Computed values

Compound  Symmetry  Theory  Result
Ta4Fe4Si7  I4/mmm  DFT-r2SCAN  avg. on-site spring constant k of Ta 206 N/m; avg. on-site spring constant k of Fe 251 N/m; avg. on-site spring constant k of Si 197 N/m
MoSeCl3  C2/c  r2SCAN+U+rVV10  avg. on-site spring constant k of Mo 267 N/m; avg. on-site spring constant k of Se 160 N/m; avg. on-site spring constant k of Cl 94 N/m
HfO2 (hafnium oxide)  Pbca  DFT-r2SCAN  avg. on-site spring constant k of Hf 374 N/m; avg. on-site spring constant k of O 230 N/m
AlV3C  Cmcm  DFT-r2SCAN  avg. on-site spring constant k of V 222 N/m; avg. on-site spring constant k of Al 178 N/m; avg. on-site spring constant k of C 293 N/m